{"compound": "cadmium tetrahydroborate", "space_group": "P4_2nm", "system": "electrons", "method": "r2SCAN + SOC", "thermopower at 600 K for a doping level of 1e+18 cm⁻³ [μV K⁻¹]": -482, "thermopower at 600 K for a doping level of 1e+19 cm⁻³ [μV K⁻¹]": -288, "thermopower at 600 K for a doping level of 1e+20 cm⁻³ [μV K⁻¹]": -130}